DFT results

CuIr2Y2 in #15
functional: r2SCAN
Drude plasma frequency: 2.92 eV
rms Fermi velocity ⟨v_F²⟩^(1/2): 3.69 ×10⁵ m/s
ρ0 × λ: 22.9 ×10⁻¹⁶ Ω m²
ħω_p,min: 2.43 eV
maximum Drude plasma frequency: 3.32 eV
ρλ product along the best axis: 17.4 ×10⁻¹⁶ Ω m²

ThSm2S5 in #62
functional: r2SCAN
remark: 4f levels left out
theoretical band-gap energy: 1.80 eV